First-principles data

Formula & System & Method & Remark & ¹⁷O NMR quadrupolar coupling parameter C_Q [MHz] \\
\hline
a-InGaZnO$_{4}$ (cooling rate 270 K/ps) & O atom (bonded to 1 In, 1 Ga and 1 Zn; 3.90 Å from the defect) at interstitial H (charge -1; as H on metal; nearest metals In at 1.9 Å, In at 1.9 Å, Zn at 2.9 Å, Ga at 3.1 Å and Zn at 3.7 Å) & HSE06 on r2SCAN geometries & such values missed their lab check; a learned potential made the glass; usually not the lowest form at this charge & 5.83 \\